Task: estimate the r2SCAN result for Mg4ZnHgAs4 (P3m1) (2 + 2 superlattice).
Answer: photon energy at which the absorption coefficient reaches 10 μm⁻¹ 1.734 eV, 589 nm reflectivity 40.68 %, optical constant n at 589 nm 4.214, extinction coefficient κ (λ = 589 nm) 1.109, optical constant n at 193 nm 1.080 and extinction coefficient κ (λ = 193 nm) 2.507

Task: estimate the DD-r²SCANH result for LaYZn2As2O2 (P2_1/m) (2 + 2 superlattice).
Answer: photon energy at which the absorption coefficient reaches 10 μm⁻¹ 3.016 eV, 589 nm reflectivity 27.88 %, optical constant n at 589 nm 3.237, extinction coefficient κ (λ = 589 nm) 0.003, optical constant n at 193 nm 1.429 and extinction coefficient κ (λ = 193 nm) 2.173